DFT results

According to r2SCAN+rVV10, the (001) CoSrP surface [No. 129] (Sr termination above P) has an energy per unit area to cleave the crystal of 60.9 meV/Å^2 and a mean tensile surface stress (τ11 + τ22)/2 of 0.6 N/m.
According to DFT (r2SCAN), a dilute Ti solute in Nb3Si2 [P4/mbm] (remark: it replaces Nb) has an enthalpy of solution at saturation of -0.03 eV and a ΔV of -1.6 Å³ per solute atom.